DFT results

interfacial Ru in the Mo(110)/N-TiN(111) coincidence interface (N-terminated TiN), site of lowest segregation energy, one solute atom per 0.98 nm², near-coincidence match of 14:13 surface cells, in-plane rotation 0.8°, misfit accommodated by straining TiN 0.2% and -2.7%; DFT-r2SCAN (remark: an idealized interface, with no sites tried inside the TiN); nearest Mo neighbour distance from the Ru solute: 2.67 Å; nearest N neighbour distance from the Ru solute: 3.57 Å; Bader charge of the ruthenium solute: -0.83 e; Voronoi atomic volume of segregated Ru: 15.8 Å3